Calculated properties

With r2SCAN+rVV10, we obtain for a surface O atom (bonded to Si, and to Si of the adsorbate; 0.4 Å below the adsorbate-free surface's top heavy atom) beside the adsorbed product of the step O-H* + SiMe2(NMe2)2 → O-SiMe(NMe2)2* + CH4 on OH-terminated amorphous SiO2 (4.1 OH nm⁻²) (areal coverage of 0.69 per square nanometer) (remark: one small patch, and a learned potential made the glass; the surface is metastable, as it has a lower form; the product may have lower forms) a bond length O-Si of 1.60 Å and a bond length O-Si (to the adsorbate) of 1.64 Å.
With r2SCAN+rVV10, we obtain for a surface O atom (bonded to Si, and to Hf of the adsorbate; level with the adsorbate-free surface's top heavy atom; one of 2 alike) beside the adsorbed product of the step O-H* + O-HfCl3* → (O)2HfCl2* + HCl (earlier: HfCl4 binds at O-H and loses Cl as HCl) on Si(100)-(2×1) slab with one OH at the same end of every dimer in a row and one H at the opposite end (areal coverage of 0.85 per square nanometer) (remark: the product may have lower forms) a bond length O-Si of 1.67 Å and a bond length O-Hf (to the adsorbate) of 1.92 Å.